Q: What does r2SCAN ΔSCF on r2SCAN+rVV10 geometries give for a surface Rh atom (bonded to 9 Rh, and to C of the adsorbate; 0.1 Å above the adsorbate-free surface's top heavy atom; one of 2 alike) beside intact adsorbed C2H2 on uncovered (111) face of rhodium (adsorption density 1.01 nm⁻²)?
A: The Rh 3d5/2 BE (vs. E<sub>F</sub>, one-point calibration to experiment) is 307.13 eV, the ΔBE(Rh 3d5/2) vs. the substrate peak is -0.09 eV, the initial-state contribution to the substrate-referenced rhodium 3d5/2 binding-energy shift is -0.29 eV and the final-state (screening) contribution to the Rh 3d5/2 binding energy shift from the substrate line is 0.20 eV.